Calculated properties

amorphous (SnO₂)₀.₈₅₁(In₂O₃)₀.₀₆₄(WO₃)₀.₀₈₅ | r2SCAN+rVV10 (remark: a learned potential made the glass; this method failed its lab check; its conductivities tend to be low) | Allen-Feldman thermal conductivity at 300 K: 0.772 W/(m K) | thermal diffusivity at 300 K: 0.319 mm²/s
amorphous Si55Li33Y12 oxide | r2SCAN+rVV10 (remark: a learned potential made the glass; this method failed its lab check; its conductivities tend to be low) | Allen-Feldman thermal conductivity at 300 K: 0.861 W/(m K) | thermal diffusivity at 300 K: 0.408 mm²/s
amorphous Sb₂₂Te₆₅Se₁₃ | r2SCAN+rVV10 (remark: a learned potential made the glass; this method failed its lab check; its conductivities tend to be low) | Allen-Feldman thermal conductivity at 300 K: 0.157 W/(m K) | thermal diffusivity at 300 K: 0.135 mm²/s
amorphous Ga₂₂Ge₂₅Te₅₃ | r2SCAN+rVV10 (remark: a learned potential made the glass; this method failed its lab check; its conductivities tend to be low) | Allen-Feldman thermal conductivity at 300 K: 0.164 W/(m K) | thermal diffusivity at 300 K: 0.128 mm²/s
amorphous C₉₅H₅ (at.%, 3.254 g/cm3) | r2SCAN+rVV10 (remark: a learned potential made the glass; the glass is under strong stress; this method failed its lab check; its conductivities tend to be low) | Allen-Feldman thermal conductivity at 300 K: 2.39 W/(m K) | thermal diffusivity at 300 K: 1.21 mm²/s
amorphous (La₂O₃)₀.₅₇₅(HfO₂)₀.₄₂₅ | r2SCAN+rVV10 (remark: a learned potential made the glass; this method failed its lab check; its conductivities tend to be low) | Allen-Feldman thermal conductivity at 300 K: 0.731 W/(m K) | thermal diffusivity at 300 K: 0.337 mm²/s
amorphous Si₅₉C₄₁ (at.%, 2.500 g/cm3) | r2SCAN+rVV10 (remark: a learned potential made the glass; this method failed its lab check; its conductivities tend to be low) | Allen-Feldman thermal conductivity at 300 K: 1.00 W/(m K) | thermal diffusivity at 300 K: 0.526 mm²/s
amorphous Zr53Sr47 oxynitride with 17% N | r2SCAN+rVV10 (remark: a learned potential made the glass; this method failed its lab check; its conductivities tend to be low) | Allen-Feldman thermal conductivity at 300 K: 0.734 W/(m K) | thermal diffusivity at 300 K: 0.354 mm²/s
amorphous (La₂O₃)₀.₆₃(Nb₂O₅)₀.₃₇ | r2SCAN+rVV10 (remark: a learned potential made the glass; this method failed its lab check; its conductivities tend to be low) | Allen-Feldman thermal conductivity at 300 K: 0.706 W/(m K) | thermal diffusivity at 300 K: 0.325 mm²/s
amorphous Hf57Ta29Zr14 oxide | r2SCAN+rVV10 (remark: a learned potential made the glass; this method failed its lab check; its conductivities tend to be low) | Allen-Feldman thermal conductivity at 300 K: 0.776 W/(m K) | thermal diffusivity at 300 K: 0.321 mm²/s
amorphous Ge₃₁As₃₇S₃₂ | r2SCAN+rVV10 (remark: a learned potential made the glass; this method failed its lab check; its conductivities tend to be low) | Allen-Feldman thermal conductivity at 300 K: 0.210 W/(m K) | thermal diffusivity at 300 K: 0.138 mm²/s
amorphous (HfO₂)₀.₄(ZrO₂)₀.₄(BaO)₀.₂ | r2SCAN+rVV10 (remark: a learned potential made the glass; this method failed its lab check; its conductivities tend to be low) | Allen-Feldman thermal conductivity at 300 K: 0.711 W/(m K) | thermal diffusivity at 300 K: 0.313 mm²/s
amorphous Si₁₃Se₈₇ | r2SCAN+rVV10 (remark: a learned potential made the glass; this method failed its lab check; its conductivities tend to be low) | Allen-Feldman thermal conductivity at 300 K: 0.125 W/(m K) | thermal diffusivity at 300 K: 0.100 mm²/s
amorphous Ge₂₅Sb₂₀Se₅₅ | r2SCAN+rVV10 (remark: a learned potential made the glass; this method failed its lab check; its conductivities tend to be low) | Allen-Feldman thermal conductivity at 300 K: 0.156 W/(m K) | thermal diffusivity at 300 K: 0.116 mm²/s
amorphous (Al₂O₃)₀.₅₆₅(P₂O₅)₀.₁₅₇(B₂O₃)₀.₁₃(SiO₂)₀.₁₄₈ | r2SCAN+rVV10 (remark: a learned potential made the glass; this method failed its lab check; its conductivities tend to be low) | Allen-Feldman thermal conductivity at 300 K: 1.08 W/(m K) | thermal diffusivity at 300 K: 0.485 mm²/s
amorphous In₁₉Te₈₁ | r2SCAN+rVV10 (remark: a learned potential made the glass; this method failed its lab check; its conductivities tend to be low) | Allen-Feldman thermal conductivity at 300 K: 0.135 W/(m K) | thermal diffusivity at 300 K: 0.120 mm²/s